Calculated properties

| Formula | Space group | Functional | Electron effective mass m* [m₀] |
|---|---|---|---|
| monoclinic Mg2CdBr6 | C2/m, No. 12 | LDA | 0.49 |